Computed values

ordered SnS0.5Se0.5 (R-3m); MACE-MPA-0 (machine-learned potential); formation energy from the elements -0.4 eV/atom
Pt1 Si4 (P4/nbm); PBEsol (remark: doubtful: it includes the strain energy of another functional's geometry); formation energy from the elements -0.2 eV/atom
tin(IV) oxide (I4/m); PBEsol+D3(BJ) (remark: doubtful: it includes the strain energy of another functional's geometry); formation energy from the elements -1.6 eV/atom [experiment: SnO2 (tetragonal, P42/mnm): formation enthalpy = -581 kJ/mol (293 K)]
Nb1 S4 Sn1 (P2/m); MACE-MPA-0 (machine-learned potential) (remark: doubtful: it includes the strain energy of another functional's geometry); formation energy from the elements -0.6 eV/atom
S2 Se4 Sn3 (Cm); LDA; formation energy from the elements -0.4 eV/atom
Hf1 Nb2 O9 Sr3 (Cmmm); MACE-MPA-0 (machine-learned potential); formation energy from the elements -3.1 eV/atom
C1 Ge1 Si2 (I-42d); rev-vdW-DF2 (remark: doubtful: it includes the strain energy of another functional's geometry); formation energy from the elements 0.1 eV/atom
Ta2WMoS8 (Cm); LDA (remark: doubtful: it includes the strain energy of another functional's geometry); formation energy from the elements -1.1 eV/atom
In2 N3 Y1 (Immm); MACE-MPA-0 (machine-learned potential); formation energy from the elements -0.4 eV/atom
half-Heusler TaFeSb; SCAN (remark: doubtful: it includes the strain energy of another functional's geometry); formation energy from the elements -0.3 eV/atom
ordered TiSi0.5Ge0.5 (C2/m); r2SCAN; formation energy from the elements -0.5 eV/atom
ordered Ta0.5Nb0.5C (P-6m2); PET-OMAD-S (machine-learned potential); formation energy from the elements -0.3 eV/atom
Li1 Na1 O6 Ta2 (R3); LDA; formation energy from the elements -3.0 eV/atom
Co3 Ge2 (P-6m2); PET-OMat-S (machine-learned potential); formation energy from the elements -0.1 eV/atom
Cr1 Ge2 Se3 (Immm); r2SCAN; formation energy from the elements -0.3 eV/atom
MnP-type ZrTe (Pnma); PET-MAD-S 1.6 (machine-learned potential); formation energy from the elements -1.0 eV/atom